1. Hf2ZrVS8 (P2/m), N substituting for S (next to 2 Hf and 1 V), 1 in 16: rVV10 energy of substitution 0.76 eV
2. AgAlS2 (P3m1), Ta substituting for Ag, 1 in 9: DFT-HSE06 calculated widest gap in the density of states around E_F 1.086 eV, calculated gap between the highest occupied and lowest unoccupied levels 0.000 eV, total magnetic moment per cell 4 μB, maximum local spin moment 1.559 μB [measured: undoped AgAlS2 (chalcopyrite, I-42d): band gap = 3.13 eV]